| compound | case | functional | remark | adsorption energy for molecular (undissociated) adsorption, negative if favorable [eV] |
|---|---|---|---|---|
| clean (111) facet of Cu | RuO4 adsorbed on a full inhibitor layer of 1,3-dimethylimidazol-2-ylidene (bound by IMe → C5H7N2* + ½ H2; 3.4 per nm²), less one molecule per cell,, lateral cell area: 1.48 nm² | optB88-vdW//r2SCAN+rVV10 | not checked against measurements; the inhibitors move aside, over an unknown barrier | -3.14 |